When Cu1 H1 Mg1 Pd2 [P4/mmm, no. 123] is calculated with r2SCAN meta-GGA, the Drude plasma energy ħΩ_p is 3.80 eV, the vF,rms is 6.77 ×10⁵ m/s, the ρ0λ product is 26.2 ×10⁻¹⁶ Ω m², the plasma frequency along the direction where it is lowest is 3.62 eV, the maximum plasma frequency is 4.14 eV and the ρλ along the most favorable axis is 21.7 ×10⁻¹⁶ Ω m².
When V3Ni2N [P4132] is calculated with r2SCAN meta-GGA, the Drude plasma energy ħΩ_p is 1.74 eV, the vF,rms is 1.15 ×10⁵ m/s and the ρ0λ product is 20.2 ×10⁻¹⁶ Ω m².
We ran r2SCAN meta-GGA on Ag4 Pd2 Sc3 [C2/c, no. 15] and found that its Drude plasma energy ħΩ_p is 2.65 eV, its vF,rms is 3.06 ×10⁵ m/s, its ρ0λ product is 24.1 ×10⁻¹⁶ Ω m², its plasma frequency along the direction where it is lowest is 2.39 eV, its maximum plasma frequency is 2.80 eV and its ρλ along the most favorable axis is 20.6 ×10⁻¹⁶ Ω m².
We ran r²SCAN+rVV10 on La3 Ru1 Te2 [I4/mmm, no. 139] and found that its Drude plasma energy ħΩ_p is 2.81 eV, its vF,rms is 4.72 ×10⁵ m/s, its ρ0λ product is 32.1 ×10⁻¹⁶ Ω m², its plasma frequency along the direction where it is lowest is 1.18 eV, its maximum plasma frequency is 3.34 eV and its ρλ along the most favorable axis is 23.2 ×10⁻¹⁶ Ω m².
We ran r2SCAN meta-GGA on Co3 Sn4 [R-3m, no. 166] and found that its Drude plasma energy ħΩ_p is 4.04 eV, its vF,rms is 5.41 ×10⁵ m/s, its ρ0λ product is 17.4 ×10⁻¹⁶ Ω m², its plasma frequency along the direction where it is lowest is 1.01 eV, its maximum plasma frequency is 4.89 eV and its ρλ along the most favorable axis is 11.9 ×10⁻¹⁶ Ω m².
We ran r2SCAN meta-GGA on Hf1 In4 Mg2 [Cmmm, no. 65] and found that its Drude plasma energy ħΩ_p is 4.07 eV, its vF,rms is 6.50 ×10⁵ m/s, its ρ0λ product is 20.6 ×10⁻¹⁶ Ω m², its plasma frequency along the direction where it is lowest is 3.52 eV, its maximum plasma frequency is 4.61 eV and its ρλ along the most favorable axis is 15.6 ×10⁻¹⁶ Ω m².
When La1 Rh4 Zn8 [I4/mmm, no. 139] is calculated with r2SCAN meta-GGA, the Drude plasma energy ħΩ_p is 4.28 eV, the vF,rms is 5.45 ×10⁵ m/s, the ρ0λ product is 16.3 ×10⁻¹⁶ Ω m², the plasma frequency along the direction where it is lowest is 2.88 eV, the maximum plasma frequency is 4.83 eV and the ρλ along the most favorable axis is 13.2 ×10⁻¹⁶ Ω m².
When γ′-Co3Al is calculated with r2SCAN meta-GGA, the Drude plasma energy ħΩ_p is 4.57 eV, the vF,rms is 4.08 ×10⁵ m/s, the ρ0λ product is 11.2 ×10⁻¹⁶ Ω m² and the current spin polarisation P is 46 %.
When Ca5ZnGa4 [P4/mmm] is calculated with r2SCAN meta-GGA, the Drude plasma energy ħΩ_p is 5.74 eV, the vF,rms is 8.09 ×10⁵ m/s, the ρ0λ product is 12.6 ×10⁻¹⁶ Ω m², the plasma frequency along the direction where it is lowest is 5.12 eV, the maximum plasma frequency is 6.03 eV and the ρλ along the most favorable axis is 11.6 ×10⁻¹⁶ Ω m².
We ran r2SCAN meta-GGA on Al1 V3 [P4/mmm, no. 123] and found that its Drude plasma energy ħΩ_p is 2.54 eV, its vF,rms is 2.89 ×10⁵ m/s, its ρ0λ product is 23.7 ×10⁻¹⁶ Ω m², its plasma frequency along the direction where it is lowest is 2.32 eV, its maximum plasma frequency is 2.94 eV and its ρλ along the most favorable axis is 16.6 ×10⁻¹⁶ Ω m².
When La4Cu3In [Pmm2] is calculated with r2SCAN meta-GGA, the Drude plasma energy ħΩ_p is 2.82 eV, the vF,rms is 3.18 ×10⁵ m/s, the ρ0λ product is 21.0 ×10⁻¹⁶ Ω m², the plasma frequency along the direction where it is lowest is 2.18 eV, the maximum plasma frequency is 3.26 eV and the ρλ along the most favorable axis is 16.1 ×10⁻¹⁶ Ω m².
We ran r2SCAN meta-GGA on Ba1 Sn2 [I41/amd, no. 141] and found that its Drude plasma energy ħΩ_p is 2.92 eV, its vF,rms is 5.12 ×10⁵ m/s, its ρ0λ product is 31.1 ×10⁻¹⁶ Ω m², its plasma frequency along the direction where it is lowest is 2.35 eV, its maximum plasma frequency is 3.16 eV and its ρλ along the most favorable axis is 27.1 ×10⁻¹⁶ Ω m².
When Hf3TiC4 [Pm-3m] is calculated with r2SCAN meta-GGA, the Drude plasma energy ħΩ_p is 3.37 eV, the vF,rms is 6.67 ×10⁵ m/s and the ρ0λ product is 30.7 ×10⁻¹⁶ Ω m².
We ran r²SCAN+rVV10 on Rh1 Te4 Y5 [I4/mmm, no. 139] and found that its Drude plasma energy ħΩ_p is 3.18 eV, its vF,rms is 4.88 ×10⁵ m/s, its ρ0λ product is 25.5 ×10⁻¹⁶ Ω m², its plasma frequency along the direction where it is lowest is 0.91 eV, its maximum plasma frequency is 3.84 eV and its ρλ along the most favorable axis is 17.6 ×10⁻¹⁶ Ω m².
When Al3 Ir2 Ni1 Sc1 Zr2 [Amm2, no. 38] is calculated with r2SCAN meta-GGA, the Drude plasma energy ħΩ_p is 3.99 eV, the vF,rms is 4.20 ×10⁵ m/s, the ρ0λ product is 14.7 ×10⁻¹⁶ Ω m², the plasma frequency along the direction where it is lowest is 2.42 eV, the maximum plasma frequency is 5.88 eV and the ρλ along the most favorable axis is 7.52 ×10⁻¹⁶ Ω m².
We ran r2SCAN meta-GGA on LaZnC [C2/m] and found that its Drude plasma energy ħΩ_p is 3.56 eV, its vF,rms is 3.57 ×10⁵ m/s, its ρ0λ product is 16.2 ×10⁻¹⁶ Ω m², its plasma frequency along the direction where it is lowest is 2.34 eV, its maximum plasma frequency is 4.19 eV and its ρλ along the most favorable axis is 12.7 ×10⁻¹⁶ Ω m².